First-principles data

GaN, interstitial H atom, charge state +1, free-carrier scattering neglected, defect concentration 1 × 10²⁰ cm⁻³, directionally averaged
functional: PBEsol (partly with r2SCAN force constants) + T-matrix and Boltzmann transport
remark: the same calculation in r2SCAN missed its lab check on dopants that give free carriers; the defect's scattering is probably a little low; rough, as an atom is too loosely held to be harmonic
lattice thermal conductivity reduction at 300 K: 60 %
increase in inverse thermal conductivity at 300 K: 6.6 m K/kW

a-InGaZnO₄ (6.9 OH/nm²), surface Ga atom (bonded to 5 O; 4.4 Å below the adsorbate-free surface's top heavy atom) beside the adsorbed product of the step O-AlMeCl* + H2O → O-AlCl(OH)* + CH4 (earlier: AlMe2Cl monomer binds at O-H and loses Me as CH4), coverage 0.86 × 10¹⁴ cm⁻²
functional: r2SCAN ΔSCF on r2SCAN+rVV10 geometries
remark: its lab check passed, but had no case like this; one small patch, and a learned potential made the glass; the surface is metastable, as it has a lower form; its calibration, in a metal, may not carry over; the product may have lower forms
Ga 2p3/2 XPS binding energy referred to the vacuum level of the surface before adsorption and calibrated to a single measured peak: 1121.98 eV

amorphous Ta2O5 with 4.7 OH per nm², MoCl5 adsorbed on a full inhibitor layer of ethanol (bound by EtOH + OH* → C2H5O* + H2O; 4.7 per nm²), 1.27 nm² cell, gas at 10 Pa
functional: transition-state theory on r2SCAN+rVV10
remark: not checked against measurements; it binds more strongly between the inhibitors; one patch of a glass that a learned potential made; rates may be too high at low temperature; the slab has a lower form; with estimated vibrations
log₁₀ of the equilibrium fractional surface coverage of the undissociated molecule at 400 °C, reactions excluded: -9.4

baddeleyite (ZrO₂), interstitial F atom, M_tot = 2 μ_B at q = +1, M_tot = 1 μ_B at q = 0, metastable state at q = 0
functional: HISS
remark: the same atoms are lower as another defect; from an extrapolated curve; such values missed their lab check
energy released on relaxing charge state +1 from the equilibrium geometry of charge state 0 to its own: 1.57 eV
Huang–Rhys S of the final charge state +1 after a vertical transition at the geometry of charge state 0: 41